First-principles data

r²SCAN+rVV10 run on α-cristobalite SiO2 cut along the (101) plane and hydroxylated to 4.9 Q³ Si–OH groups per nm², etch step H(g) → H (on the site's own Si), with the surface's Si-C parted (the first reaction of H• near the Si-O back bond of (*CH2)2(*O)SiF; CH2 in place of two of the site's O neighbours), 1.63 nm² supercell finished: Si-H distance at the transition state (a bond that the reaction forms) = 1.66 Å